DFT results

At the HSE06+D3(BJ) level, NbWS$_3$Se (#6) shows an average DOS within approximately ±0.2 eV of the Fermi level of 0.296 states/eV per atom. At the SOGGA level, ZrAuGe$_2$(101) surface (#129) (film thickness 14.4 Å) (remark: doubtful) shows an average DOS within approximately ±0.2 eV of the Fermi level of 0.465 states/eV per atom. At the PBEsol level, NiAuIn$_2$(10$\bar{1}$0) surface (#164) (film thickness 10.8 Å) shows an average DOS within approximately ±0.2 eV of the Fermi level of 0.477 states/eV per atom. At the optB88-vdW level, an ultrathin sheet of ordered W$_{0.5}$Mo$_{0.5}$Te$_2$ (#31) (1L nanosheet) shows an average DOS within approximately ±0.2 eV of the Fermi level of 0.161 states/eV per atom. At the PBEsol+SOC level, TaFeB (#189) shows an average DOS within approximately ±0.2 eV of the Fermi level of 0.623 states/eV per atom. At the r²SCAN level, Sc$_2$AlSi$_2$(100) surface (#127) (film thickness 19.6 Å) shows an average DOS within approximately ±0.2 eV of the Fermi level of 0.427 states/eV per atom. According to r²SCAN+SOC, the (101) surface of Ta5Rh4Pd (P4/mmm) (11.2 Å film) has an average DOS within approximately ±0.2 eV of the Fermi level of 0.775 states/eV per atom. According to TM, SrCuS$_2$ (#63) has an average DOS within approximately ±0.2 eV of the Fermi level of 0.148 states/eV per atom. At the HSE06 level, tetragonal Ru2CeP2(100) (I4/mmm, tetragonal) (slab thickness = 6.0 Å) (remark: doubtful: the cell's symmetry or starting geometry may have kept it from a lower structure) shows an average DOS within approximately ±0.2 eV of the Fermi level of 0.601 states/eV per atom. According to PBEsol, V$_3$Cr (#123) has an average DOS within approximately ±0.2 eV of the Fermi level of 1.405 states/eV per atom and a Fermi velocity averaged over the Fermi surface of 3.724 10⁵ m/s. At the HSE06 level, a (001) surface slab of Nb$_2$W (~10 Å thick, outermost Nb replaced by Ta) shows an average DOS within approximately ±0.2 eV of the Fermi level of 0.536 states/eV per atom. At the LDA level, a (100) surface slab of NbNi$_8$ (around 11 Å thick, {110} surface in the parent cubic setting) shows an average DOS within approximately ±0.2 eV of the Fermi level of 1.647 states/eV per atom.